Compound & System & Theory & Remark & Surface energy σ (mean of both faces, relative to the crystal and free HF and H2O at 0 K) [J/m²] & Relative energy (references: monoclinic P21/c bulk, free HF and free H2O, 0 K) [meV per cation] & Bulk energy difference ΔE, parent phase minus monoclinic (P21/c) phase [meV per cation] & Surface reaction energy for HF on the bare film, per O swapped for 2 F with H2O eliminated (negative if downhill) [eV] & Δ(E_vac − E_VBM) relative to the bare film (bulk VBM, mean of the two faces) [eV] \\
\hline
m-Hf0.5Zr0.5O2 (001) slab in vacuum (P21/c, 2 cation layers) & Hf and Zr on alternate atomic planes, top and bottom surfaces each with 2 × (2 F in place of one O) per 27 Å² cell & one-shot HSE06 on r2SCAN+rVV10 orbitals and geometries & not checked against measurements & -0.98 & -813.4 & 0.1 & -2.284 & 2.41 \\